Calculated properties

Q: What does r2SCAN+rVV10 with HSE06 band edges give for Se-site Br (BrSe) in orthorhombic GeSe?
A: The transition level above valence band (+1/-1) is 1.22 eV and the transition level below conduction band (+1/-1) is 0.14 eV.

Task: estimate the r2SCAN meta-GGA result for a neutral vacancy on the O sublattice (VO) in CaCu$_2$O$_3$ (calcium copper oxide) [No. 59] (site 4e at 0.25 0.08 0.59, O-rich).
Answer: unrelaxed formation energy 3.23 eV and change of net moment 0.0 μB

Task: estimate the HSE06 on a learned potential's paths result for O diffusion via vacancies in Ta$_2$O$_5$ (tantalum oxide) [No. 12] (ion charge: -2, path: the easiest).
Answer: migration barrier 1.23 eV

Q: What does HSE06 hybrid DFT give for a (1 0 $\bar{1}$) slab of CaLa$_2$MoO$_6$ (calcium lanthanum molybdenum oxide) [No. 14] (terminated by O over O and O, from the bulk band edges)?
A: The ionization energy is 3.83 eV.

Task: estimate the r2SCAN meta-GGA result for a disordered solid solution of ScAg$_{0.278}$Mn$_{0.722}$Ge [No. 189].
Answer: volume 17.6 Å³/atom

Q: What does r2SCAN with HSE06 band edges give for O-site N (NO) in Ba$_2$Ca(BO$_3$)$_2$ [No. 12] (site 8j at 0.02 0.28 0.27)?
A: The emission width at 300 K (electron capture at charge 0) is 0.70 eV.

Q: What does HSE06 hybrid DFT give for a complex of Al-site Ge and a vacancy on the Al sublattice (GeAl–VAl) in α-Al$_2$O$_3$ (remark: Ge_Al–v_Al can rearrange into a lower defect)?
A: The net spin moment (charge -1) is 1 μB and the net spin moment (charge -2) is 0 μB.

Task: estimate the r2SCAN+rVV10 on a learned potential's paths result for Ag hopping between interstitial positions in AgVP$_2$Se$_6$ [No. 1] (ion charge: 1, path: the easiest that leads in all three directions).
Answer: migration barrier in all three directions 0.59 eV